DFT results

compound	symmetry	case	theory	remark	defect formation enthalpy ΔHf [eV]
SnGe5Si8	R3m	neutral Ge-on-Si antisite (site 1 of 8), 42-atom cell, from the pure elements	PBEsol	-	-0.03
magnesium hafnate (MgHfO3)	R-3, No. 148	point defect Xe_i^{0}, 70-atom cell, from the pure elements	r²SCAN+D3(BJ)-ATM	doubtful: the cell isn't fully relaxed	10.55
ordered RuGe0.125Si0.875	P4/mmm, No. 123	point defect V_Si^{0} (site 1 of 5), 32-atom cell, from the pure elements	PBEsol	-	1.88
Pt6PdAl	P4/mmm, No. 123	point defect Pt_Al^{0}, 32-atom cell, from the pure elements	PBEsol	-	2.75